First-principles data

rhombohedral Mg2STe4Zn3(11-20) surface (space group R3m), 4.3 Å thick / HSEsol / CBM depth below vacuum 2.76 eV
orthorhombic GeO4Sr2(010) surface (space group Fddd), 13.0 Å thick / HSE06 / CBM depth below vacuum 2.10 eV